Calculated properties

Compound; Space group; Case; measured; Theory; Remark; Result
Th3Si2(101) surface; P4/mbm; slab thickness = 7.3 Å; -; SevenNet-0 (machine-learned potential); -; surface energy per unit area 1.13 J/m2
SnPtS4; P3m1; -; -; HSEsol; -; "calculated max. energy gap near EF 1.356 eV; calculated HOMO-LUMO gap 1.356 eV"
NiTeSe(11-20) surface; P3m1; slab thickness = 7.5 Å; -; WC; doubtful: it includes the strain energy of another functional's geometry; surface energy per unit area 0.74 J/m2
Cd(001) surface; I4/mmm; slab thickness = 13.0 Å; Cd (hcp (A3), P63/mmc): work function = 3.92 eV (thermionic); PBEsol; -; work function 3.82 eV
hcp Cu(0001) surface; -; slab thickness = 6.2 Å; -; PBEsol; doubtful; near-Fermi-level density of states (DOS, window half-width ≈ 0.2 eV) 0.357 states/eV per atom
In2SSe2; -; lead substituting for indium (PbIn) (next to 1 S and 3 Se) in a sheet, dopant: Pb, 12.5%; -; r²SCAN; doubtful; work function 6.05 eV
PdGa2Al2Ge; R3m; neutral germanium antisite on the palladium site (GePd), 24-atom simulation cell; -; PBEsol; -; "mean outward relaxation of the nearest neighbours around the defect 0.121 Å; largest host-atom relaxation distance 0.167 Å"
Na2Ti2Sb2O; I4/mmm; neutral vacant sodium site (VNa), 35-atom cell, chemical potentials of the pure elements; -; r²SCAN+rVV10; doubtful: it includes the strain energy of another functional's geometry; formation enthalpy 1.13 eV